Within r2SCAN (CP2K, relaxed, arrangements: 3), He hopping along Si⁰-Si¹⁺-O at a Si(110)/SiO2 interface, model B (entry 28: Si-Si 2.34 Å, Si-O-Si 133°) is found to have a formation energy with the atom's chemical potential taken in crystalline Si of -1.16 eV.